With HSE06 on r²SCAN geometries, we obtain for an In atom (neighbours O at 2.13, 2.13, 2.20, 2.24, 2.25 and 2.26 Å; nearest metal Zn at 2.92 Å; 3.12 Å from the defect) at interstitial H (charge 0; as H on metal; nearest metals In at 2.4 Å, Zn at 2.7 Å, Zn at 2.8 Å, Zn at 3.0 Å and In at 3.1 Å) in non-crystalline In–Ga–Zn oxide with [In]:[Ga]:[Zn] = 3:1:2 (remark: a learned potential made the glass; the structure isn't a minimum in HSE06; this method's Ga and In couplings were 30 to 70% too small in two measured radicals; the isotropic part lacks core polarization; this form is never the stable one in HSE06) an isotropic hyperfine constant A<sub>iso</sub> of ¹¹⁵In of -28.4 MHz, a principal value of A(¹¹⁵In) with the smallest magnitude of -27.9 MHz, an intermediate-magnitude principal value of the ¹¹⁵In hyperfine tensor of -28.3 MHz and a largest-magnitude principal value of the ¹¹⁵In hyperfine tensor of -29.1 MHz.
Calculations on self-trapped holes (a peroxide at charge +2) in amorphous In-Ga-Zn oxide (In:Ga:Zn = 2:1:3) (charge +2, as a peroxide ion, with O bonded to Zn at 2.04 Å, Zn at 2.09 Å, Ga at 2.18 Å, and O bonded to Zn at 1.94 Å, Zn at 1.98 Å) with r2SCAN (remark: a learned potential made the glass; the holes would rather be in the valence band) yield a bond distance R_O–O of 1.502 Å, a highest harmonic vibrational frequency of the defect atoms (host fixed) of 814 cm⁻¹ and a Bader charge averaged over those O atoms of -0.70 e.
Calculations on Al–O bond cleavage in the aluminum silicate cluster model Al(OH)<sub>2</sub>(H<sub>2</sub>O)–OSi(OH)<sub>3</sub> by HF with H<sub>3</sub>O⁺ in aqueous solution (3 additional explicit water molecules, 1 M preassociated etchant, incoming ligand binds to the metal first) with ωB97M-V/SMD//B3LYP-D4 (remark: this method missed its lab check; the change with temperature is unreliable; the metal has fewer neighbors than in many solids, so may react far more easily than its film; the metal may hold too few waters; ωB97M-V's barriers on metals are below measured ones; forms with a further bridge, which can be much lower, were left out) yield a largest free energy barrier at 80 °C measured from the reactants or any preceding minimum of 78.5 kJ/mol and a lg(k/s⁻¹) per bond from Eyring theory at 80 °C and c(preassociated etchant) = 1 mol/L of 1.3.
Calculations on a Li interstitial defect (Li<sub>i</sub>) in α-quartz GeO<sub>2</sub> with r2SCAN (remark: this charge state isn't settled) yield a closest lithium–oxygen distance, charge state 0 of 1.88 Å.
With transition-state theory on r²SCAN+rVV10, we obtain for pentakis(dimethylamido)tantalum adsorbed on bare Mo(110) (1.12 nm² cell) (remark: the adsorbed molecule has a nearly broken bond) an Arrhenius E<sub>des</sub> for intact molecular desorption at 250 °C of 2.68 eV, a log10 of the pre-exponential factor for molecular desorption in s⁻¹ at 250 °C of 22.3, a lg(k<sub>des</sub>/s⁻¹), molecular desorption, T = 150 °C of -9.6, a lg(k<sub>des</sub>/s⁻¹), molecular desorption, T = 250 °C of -3.5, a lg(k<sub>des</sub>/s⁻¹), molecular desorption, T = 350 °C of 0.6 and a lg(k<sub>des</sub>/s⁻¹), molecular desorption, T = 450 °C of 3.6.
With B2GP-PLYP-D3(BJ)//ωB97X-D3(BJ), we obtain for the gas-phase dissociation TaCl4(NMe2) → TaCl3(NMe2) + Cl (remark: not checked against measurements) a ΔE<sub>diss</sub>(0 K) of 3.90 eV.
Calculations on antipolar orthorhombic (Pbca) ZrO<sub>2</sub> with Sn on 3.12% of cation sites and uncompensated O vacancies on 3.12% of O sites (unstressed, disorder represented by a single Zr<sub>31</sub>SnO<sub>62</sub> quasirandom cell) with r²SCAN+rVV10 yield an effective number of nearest neighbors of Sn of 3.9, a mean bond distance of Sn to its bonded neighbours of 2.396 Å, an effective number of nearest neighbors of Zr of 6.7, a mean bond distance of Zr to its bonded neighbours of 2.146 Å, an effective number of nearest neighbors of O of 3.4 and a mean bond distance of O to its bonded neighbours of 2.145 Å.
With DD-PBE0 on HSE06 geometries, we obtain for a H interstitial defect (H<sub>i</sub>) in 3C-GaP (charge 0, spin 1/2, about C3v symmetry, nucleus: Ga with 4 P at 2.35 to 2.38 Å and 1 H at 2.53 Å, 3.9 Å from the atom with the most spin, mean of 3 alike) (remark: this charge is never the stable one) a net unpaired spin inside the atomic Voronoi polyhedron of 0.031 electrons.
Calculations on the bond scission of adsorbed HCN that gives CN* and H* on iridium (111) with harmonic transition-state theory on optB88-vdW//rev-vdW-DF2 (remark: the same calculation in rev-vdW-DF2 missed its lab check on barriers) yield a log10 k<sub>f</sub>(200 °C) in s⁻¹ of 3.3, a log10 k<sub>f</sub>(300 °C) in s⁻¹ of 5.1, a log10 k<sub>f</sub>(400 °C) in s⁻¹ of 6.4, a log10(k<sub>rev</sub>/s⁻¹) at 300 °C, per site at unit coverages of 3.6 and a base-10 logarithm of the reactive sticking coefficient at 300 °C of -1.1.
With detailed balance with unit sticking on rev-vdW-DF2, we obtain for RuO<sub>4</sub>* on Al-terminated RuAl(100) (remark: this method missed its lab check on binding energies; the surface itself rearranges) a log10 k<sub>des</sub>(200 °C) in s⁻¹ of -65.1, a log10 k<sub>des</sub>(300 °C) in s⁻¹ of -50.6 and a log10 k<sub>des</sub>(400 °C) in s⁻¹ of -40.4.
With rev-vdW-DF2, we obtain for the CH<sub>3</sub>O adsorbate on Pt(111) a shortest O-Pt distance (adsorbate O, surface Pt) of 2.19 Å, a d(C–H) in the adsorbate of 1.10 Å and a d(C–O) in the adsorbate of 1.44 Å.
With r²SCAN+rVV10, we obtain for polar orthorhombic (Pca21) HfO2 with Y on 6.25% of the cation sites and Nb on 6.25% of the cation sites (stress-free, one quasi-random Hf28Y2Nb2O64 cell, uniform polarization reversal through the tetragonal structure) a mean anion shift relative to the cation sublattice of 0.571 Å and an effective anion charge averaged over the switching path of -1.96 e.